DFT-r2SCAN predicts that CaPtCuGa2 [I-4m2] has an absorption of a small sphere in water (400 to 700 nm) of 36 μm²/μm³ and an absorption of a small sphere in water (700 to 1350 nm) of 3.5 μm²/μm³.

DFT-r2SCAN gives the Ba-Cu-Ag compound Ba2CuAg [Amm2] an absorption of a small sphere in water (400 to 700 nm) of 35 μm²/μm³ and an absorption of a small sphere in water (700 to 1350 nm) of 7.3 μm²/μm³.

DFT-r2SCAN predicts that the Sc-Ag-Ga compound ScAgGa [C2/m] has an absorption of a small sphere in water (400 to 700 nm) of 19 μm²/μm³ and an absorption of a small sphere in water (700 to 1350 nm) of 6.6 μm²/μm³.

DFT-r2SCAN gives the La-Co-Ga compound La3CoGa [C2/m] an absorption of a small sphere in water (400 to 700 nm) of 14 μm²/μm³ and an absorption of a small sphere in water (700 to 1350 nm) of 4.8 μm²/μm³.

DFT-r2SCAN predicts that TiNbZn [P4/nmm] has an absorption of a small sphere in water (400 to 700 nm) of 13 μm²/μm³ and an absorption of a small sphere in water (700 to 1350 nm) of 3.1 μm²/μm³.

DFT-r2SCAN predicts that zirconium rhodium iridium silicide (Zr2RhIr3Si4) [P-4m2] has an absorption of a small sphere in water (400 to 700 nm) of 13 μm²/μm³ and an absorption of a small sphere in water (700 to 1350 nm) of 5.9 μm²/μm³.

r2SCAN+rVV10 predicts that barium silver bismuth antimonide (Ba2Ag3BiSb4) [P-4m2] has an absorption of a small sphere in water (400 to 700 nm) of 15 μm²/μm³ and an absorption of a small sphere in water (700 to 1350 nm) of 6.1 μm²/μm³.

DFT-r2SCAN predicts that ordered W0.5Mo0.5 [C2/m] has an absorption of a small sphere in water (400 to 700 nm) of 9.4 μm²/μm³ and an absorption of a small sphere in water (700 to 1350 nm) of 5.1 μm²/μm³.

DFT-r2SCAN gives AsB2Ta5 [I4/mcm] an absorption of a small sphere in water (400 to 700 nm) of 13 μm²/μm³ and an absorption of a small sphere in water (700 to 1350 nm) of 4.7 μm²/μm³.

DFT-r2SCAN predicts that erbium iron silicide (ErFe2Si2) [I4/mmm] has an absorption of a small sphere in water (400 to 700 nm) of 17 μm²/μm³ and an absorption of a small sphere in water (700 to 1350 nm) of 6.6 μm²/μm³.

DFT-r2SCAN predicts that barium nickel phosphide (BaNi2P2) [Fddd] has an absorption of a small sphere in water (400 to 700 nm) of 30 μm²/μm³ and an absorption of a small sphere in water (700 to 1350 nm) of 7.4 μm²/μm³.

DFT-r2SCAN predicts that the Pt-Cu-Zn compound Pt3Cu2Zn4 [C2/m] has an absorption of a small sphere in water (400 to 700 nm) of 23 μm²/μm³ and an absorption of a small sphere in water (700 to 1350 nm) of 3.5 μm²/μm³.

r2SCAN+rVV10 gives lanthanum yttrium sulfide (La4YS4) [I4/m] an absorption of a small sphere in water (400 to 700 nm) of 38 μm²/μm³ and an absorption of a small sphere in water (700 to 1350 nm) of 9.7 μm²/μm³.

DFT-r2SCAN predicts that the Dy-Rh-Bi compound DyRhBi [P-62m] has an absorption of a small sphere in water (400 to 700 nm) of 11 μm²/μm³ and an absorption of a small sphere in water (700 to 1350 nm) of 4.5 μm²/μm³.

r2SCAN+rVV10 predicts that titanium tantalum selenide (TiTaSe) [P4/nmm] has an absorption of a small sphere in water (400 to 700 nm) of 13 μm²/μm³ and an absorption of a small sphere in water (700 to 1350 nm) of 6.9 μm²/μm³.

DFT-r2SCAN gives Ba3PdCu [P21/m] an absorption of a small sphere in water (400 to 700 nm) of 29 μm²/μm³ and an absorption of a small sphere in water (700 to 1350 nm) of 7.7 μm²/μm³.

r2SCAN+rVV10 predicts that the Ca-In-Bi compound CaInBi [Cmcm] has an absorption of a small sphere in water (400 to 700 nm) of 8.0 μm²/μm³ and an absorption of a small sphere in water (700 to 1350 nm) of 2.0 μm²/μm³.

r2SCAN+rVV10 predicts that sodium copper gold telluride (Na2CuAuTe2) [P-6m2] has an absorption of a small sphere in water (400 to 700 nm) of 4.6 μm²/μm³ and an absorption of a small sphere in water (700 to 1350 nm) of 2.8 μm²/μm³.

DFT-r2SCAN predicts that the Mg-Ni compound Mg4Ni [Ibam] has an absorption of a small sphere in water (400 to 700 nm) of 12 μm²/μm³ and an absorption of a small sphere in water (700 to 1350 nm) of 2.9 μm²/μm³.

DFT-r2SCAN gives Nb3BAs [Cmcm] an absorption of a small sphere in water (400 to 700 nm) of 13 μm²/μm³ and an absorption of a small sphere in water (700 to 1350 nm) of 4.8 μm²/μm³.

DFT-r2SCAN predicts that the Ca-Ti-Ir compound CaTiIr2 [P4/mmm] has an absorption of a small sphere in water (400 to 700 nm) of 12 μm²/μm³ and an absorption of a small sphere in water (700 to 1350 nm) of 6.0 μm²/μm³.

DFT-r2SCAN predicts that ordered TaGa1.5Al1.5 [P-4m2] has an absorption of a small sphere in water (400 to 700 nm) of 5.4 μm²/μm³ and an absorption of a small sphere in water (700 to 1350 nm) of 1.9 μm²/μm³.

DFT-r2SCAN gives the Sr-Cu-Zn-Al compound Sr2Cu6ZnAl [C2/m] an absorption of a small sphere in water (400 to 700 nm) of 28 μm²/μm³ and an absorption of a small sphere in water (700 to 1350 nm) of 3.8 μm²/μm³.

DFT-r2SCAN predicts that barium gold indium germanide (Ba2Au4InGe3) [P-4m2] has an absorption of a small sphere in water (400 to 700 nm) of 21 μm²/μm³ and an absorption of a small sphere in water (700 to 1350 nm) of 6.6 μm²/μm³.

DFT-r2SCAN predicts that the Ti-Zn compound Ti3Zn [Pmmn] has an absorption of a small sphere in water (400 to 700 nm) of 14 μm²/μm³ and an absorption of a small sphere in water (700 to 1350 nm) of 4.2 μm²/μm³.

DFT-r2SCAN predicts that the Zr-Mo-Ga compound ZrMoGa [Imma] has an absorption of a small sphere in water (400 to 700 nm) of 13 μm²/μm³ and an absorption of a small sphere in water (700 to 1350 nm) of 4.0 μm²/μm³.

DFT-r2SCAN gives the U-Ni-Ga compound UNiGa [P-62m] an absorption of a small sphere in water (400 to 700 nm) of 12 μm²/μm³ and an absorption of a small sphere in water (700 to 1350 nm) of 3.5 μm²/μm³.

DFT-r2SCAN predicts that the Y-Pt-Al compound Y6Pt13Al4 [Im-3m] has an absorption of a small sphere in water (400 to 700 nm) of 16 μm²/μm³ and an absorption of a small sphere in water (700 to 1350 nm) of 4.5 μm²/μm³.

DFT-r2SCAN predicts that the Zr-Ga compound ZrGa3 [I4/mmm] has an absorption of a small sphere in water (400 to 700 nm) of 7.0 μm²/μm³ and an absorption of a small sphere in water (700 to 1350 nm) of 4.9 μm²/μm³.

DFT-r2SCAN predicts that the Zr-W-Ga compound Zr6WGa2 [P-62m] has an absorption of a small sphere in water (400 to 700 nm) of 15 μm²/μm³ and an absorption of a small sphere in water (700 to 1350 nm) of 4.8 μm²/μm³.

DFT-r2SCAN gives ScIrB4 [Pbam] an absorption of a small sphere in water (400 to 700 nm) of 12 μm²/μm³ and an absorption of a small sphere in water (700 to 1350 nm) of 6.9 μm²/μm³.

DFT-r2SCAN gives lanthanum nickel antimonide (La12Ni6Sb) [Im-3] an absorption of a small sphere in water (400 to 700 nm) of 18 μm²/μm³ and an absorption of a small sphere in water (700 to 1350 nm) of 5.3 μm²/μm³.